r2SCAN on HSE06 geometries run on bixbyite indium sesquioxide, O_i–Si_In complex, charge 0, spin 1/2, on the In site with 6 O at a mean 2.19 Å, about C1 symmetry, nucleus: In with 6 O at 2.09 to 2.29 Å, 2.25 Å from the atom with the most spin (remark: this charge is never the stable one; the isotropic part lacks core polarization) finished: isotropic ¹¹⁵In hyperfine coupling a = -68.7 MHz, axial ¹¹⁵In hyperfine coupling b (A∥ = a + 2b) = -2.22 MHz
PBEsol on HSE06 geometries run on indium gallium zinc oxide (P2/m), Zn_Ga–Al_Ga complex, Ga and Zn ordered in rows, charge 0, spin 1/2, about Cs symmetry, nucleus: In with 6 O at 2.15 to 2.27 Å, 3.12 Å from the atom with the most spin (remark: the isotropic part lacks core polarization) finished: isotropic ¹¹⁵In hyperfine coupling a = -20.7 MHz, axial ¹¹⁵In hyperfine coupling b (A∥ = a + 2b) = -0.39 MHz